Within GFN1-xTB (tight binding), a neutral Ge_i center in germanium-I (32-atom cell) is found to have a density of states within about 0.4 eV of the Fermi level of 0.229 states/eV per atom.
An As_Sb center in gray antimony (Sb) (1.85% As) was studied in DFT (PBEsol) (remark: doubtful: the k-mesh, or the interpolation on it, may be too coarse), where its density of states within about 0.4 eV of the Fermi level equals 0.196 states/eV per atom.
Within revTPSS, a neutral Pb_Cd center in Cd1 Pb1 Te2 [R-3m] (28-atom cell) is found to have a density of states within about 0.4 eV of the Fermi level of 0.105 states/eV per atom.
Within PBE+D3(BJ), a neutral V_Ti center in Pt2 Se6 Ti1 [P-3m1] (36-atom cell) (remark: doubtful: the average over energy may be far from the value at the Fermi level itself, and can even change the other way) is found to have a density of states within about 0.4 eV of the Fermi level of 0.299 states/eV per atom.
Within DFT (PBEsol), a Zn_Ga center in Ga3 Nb2 Zr3 [P6_3/mcm] (1 in 12) is found to have a density of states within about 0.4 eV of the Fermi level of 0.697 states/eV per atom.
A neutral Si_Ta center in C5 Si4 Ta1 [P3m1] (40-atom cell) was studied in DFT (PBEsol), where its density of states within about 0.4 eV of the Fermi level equals 0.145 states/eV per atom.
C2 Ta1 W1 [P-6] was studied in DFT (PBEsol), where its density of states within about 0.4 eV of the Fermi level equals 0.349 states/eV per atom.
columbium carbide [Immm] was studied in DFT (PBE), where its density of states within about 0.4 eV of the Fermi level equals 0.370 states/eV per atom, its Drude plasma energy (mean over directions) equals 7.439 eV and its resistivity times mean free path, ρλ (mean over directions) equals 7.187 10⁻¹⁶ Ω m².
Within PBE+rVV10L, Sc2PCl3 [P4/mmm] (remark: doubtful) is found to have a density of states within about 0.4 eV of the Fermi level of 0.292 states/eV per atom.
zirconium(IV) telluride [P-3m1] was studied in PBE+D3(BJ), where its density of states within about 0.4 eV of the Fermi level equals 0.343 states/eV per atom.
Within PW91, Mo1 Si4 Ti2 W1 [Pmm2] is found to have a density of states within about 0.4 eV of the Fermi level of 0.462 states/eV per atom.
Within DFT (PBEsol), SnGeCSi5 [P1] is found to have a density of states within about 0.4 eV of the Fermi level of 0.174 states/eV per atom.
Within DFT (r2SCAN), molybdenum-site vanadium in Mo1 Si6 Ti2 [C222] (1 in 4) is found to have a density of states within about 0.4 eV of the Fermi level of 0.298 states/eV per atom.
Within PBE+D3(BJ), Br3 I3 Ru2 [Amm2] (remark: doubtful) is found to have a density of states within about 0.4 eV of the Fermi level of 0.637 states/eV per atom.
Within DFT (PBE), Ge1 Si5 Sn2 [R3m] is found to have a density of states within about 0.4 eV of the Fermi level of 0.051 states/eV per atom.
A neutral Ti_P center in Ag1 P4 Ti1 Zn3 [P-43m] (36-atom cell) was studied in DFT (PBE), where its density of states within about 0.4 eV of the Fermi level equals 0.204 states/eV per atom.
Pd2PtNi5 [P4/mmm] was studied in DFT (PBE), where its density of states within about 0.4 eV of the Fermi level equals 1.470 states/eV per atom, its spin polarisation near the Fermi level equals -56.90 % and its largest spin moment on one atom equals 0.783 μB.
O substituting for C (site 1 of 2) in Ta6C2N [P312] (1 in 6) was studied in DFT (r2SCAN), where its density of states within about 0.4 eV of the Fermi level equals 0.311 states/eV per atom.
A Hf_Ti center in O3-NaTiO2 (25% Hf) was studied in revTPSS, where its density of states within about 0.4 eV of the Fermi level equals 0.480 states/eV per atom.
Ge1 Si1 Ta2 [Pmm2] was studied in r2SCAN+SOC, where its density of states within about 0.4 eV of the Fermi level equals 0.346 states/eV per atom.
A Ta_Hf center in Hf1 N4 Zr3 [Pm-3m] (1 in 4) was studied in DFT (PBE), where its density of states within about 0.4 eV of the Fermi level equals 0.309 states/eV per atom.
Within DFT (PBE), Fe5 Ti3 [Im-3m] is found to have a density of states within about 0.4 eV of the Fermi level of 0.676 states/eV per atom, a spin polarisation near the Fermi level of 21.28 % and a largest spin moment on one atom of 2.411 μB.
Within GFN1-xTB (tight binding), C1 Ge1 Si2 [P6_3mc] is found to have a density of states within about 0.4 eV of the Fermi level of 0.077 states/eV per atom.
A P_C center (site 2 of 2) in epsilon-tungsten hemicarbide (1 in 9) was studied in PBE+SOC, where its density of states within about 0.4 eV of the Fermi level equals 0.588 states/eV per atom.
Within DFT (PBEsol), a neutral Zr vacancy in ZrTiH2 [Pmmm] (32-atom cell) is found to have a density of states within about 0.4 eV of the Fermi level of 0.619 states/eV per atom.
Al1 Ga1 N1 P1 [Pmm2] (under -0.5% of biaxial strain in the (001) plane ({001} on the underlying tetragonal axes)) was studied in DFT (PBE) (remark: doubtful), where its density of states within about 0.4 eV of the Fermi level equals 0.049 states/eV per atom.
Within DFT (PBE), an Al_Si center (next to 2 Si, 3 Ti and 4 Zr) in Si2 Ti1 Zr1 [Pmc2_1] (1 in 16) is found to have a density of states within about 0.4 eV of the Fermi level of 0.379 states/eV per atom.
Within DFT (PBEsol), an Ir_Ru center in Pt1 Ru1 [P4/mmm] (under -1.6% of biaxial strain in the (001) plane, 1 in 16) is found to have a density of states within about 0.4 eV of the Fermi level of 1.292 states/eV per atom.
Within DFT (PBEsol), Ag1 Li1 Nb2 Te6 [C2/m] is found to have a density of states within about 0.4 eV of the Fermi level of 0.278 states/eV per atom.
Sb4Se3Te3 [Cm] was studied in rSCAN, where its density of states within about 0.4 eV of the Fermi level equals 0.241 states/eV per atom.
Within DFT (PBE), a neutral V_Zr center in F6 Nb1 Zr1 [Fm-3m] (32-atom cell) is found to have a density of states within about 0.4 eV of the Fermi level of 0.551 states/eV per atom.
Within DFT (PBEsol), a N_C center in Ta3AlC2 MAX phase (25% N) is found to have a density of states within about 0.4 eV of the Fermi level of 0.286 states/eV per atom.